Computed values

Within PBE, lanthanum iron boride (LaFe2B2) (No. 70) is found to have a total magnetic moment per atom of 0.0 μB per atom.
manganese niobium phosphide (MnNbP2) (No. 164) (on the lattice of MnVP2) was studied in PBEsol, where its total magnetic moment per atom equals 0.3 μB per atom.